DFT results

## Cl6 Nb1 Ti1 [Fm-3m], at 1 GPa
WC results
mean density of states in a window of roughly ±0.2 eV centred on EF: 0.586 states/eV per atom

## Al6 Co2 Pt1 [P4/mmm], at 2 GPa
PBE results
mean density of states in a window of roughly ±0.2 eV centred on EF: 0.506 states/eV per atom